First-principles data

1. a-InGaZnO$_4$, O atom (bonded to 1 In and 2 Ga; 2.98 Å from the defect) at an O vacancy (charge +2; the missing O was bonded to 1 In, 1 Ga and 2 Zn; nearest metals Zn at 2.2 Å, Zn at 2.4 Å, In at 2.4 Å, Ga at 3.0 Å and In at 3.6 Å): r2SCAN meta-GGA (remark: such values missed their lab check; a learned potential made the glass; includes a lasting rearrangement of the glass) oxygen-17 quadrupolar coupling C_Q 4.79 MHz, η$_Q$ 0.09